Computed values

Q: What does r2SCAN+rVV10 give for an unsupported 6-cation-layer HfO₂ (101) slab cleaved from the tetragonal P42/nmc phase (reference cell for hkl: 3.6 × 3.6 × 5.2 Å, adsorbate loading per face: 2 H₂O per 45 Å²) (remark: not checked against measurements; sensitive to the arrangement of H)?
A: The mean bond length of OH bound to 2 cations (at the face with the higher vacuum level) is 2.12 Å and the mean Bader charge of OH bound to 2 cations (at the face with the higher vacuum level) is -0.68 e.

Q: What does r2SCAN+rVV10 give for a free-standing (1̄11) slab of monoclinic (P21/c) Hf₀.₅Zr₀.₅O₂ with 5 cation layers (alternating Hf and Zr planes, 5 H₂O adsorbed per 44 Å² cell on each surface) (remark: not checked against measurements; some molecules are loosely bound and turn easily; sensitive to the arrangement of H)?
A: The mean bond length of OH bound to 2 cations (at the face with the lower vacuum level) is 2.20 Å, the mean Bader charge of OH bound to 2 cations (at the face with the lower vacuum level) is -0.69 e, the mean Bader charge of H2O bound to no cations (at the face with the lower vacuum level) is -0.01 e, the mean bond length of H2O bound to 1 cation (at the face with the lower vacuum level) is 2.33 Å and the mean Bader charge of H2O bound to 1 cation (at the face with the lower vacuum level) is 0.00 e.

Task: estimate the r2SCAN+rVV10 result for a free-standing (010) slab of polar orthorhombic (Pca21) ZrO₂ with 6 cation layers (polar axis: c, adsorbed HF: 1 per face, cell area: 27 Å²) (remark: not checked against measurements).
Answer: mean bond length of OH bound to 2 cations (at the surface) 2.12 Å and mean Bader charge of OH bound to 2 cations (at the surface) -0.65 e